KSrAsO4 (space group #19)
functional: DFT (r2SCAN)
formation enthalpy: -2.31 eV atom⁻¹

Zr5RhSb3 (space group #193)
functional: DFT (r2SCAN)
formation enthalpy: -0.83 eV atom⁻¹